[DFT (r2SCAN)] PbO (Imm2), -0.8% biaxial strain in the (001) plane: first-shell Pb bond distance (max.) = 2.631 Å, (001) out-of-plane strain = 1.245 %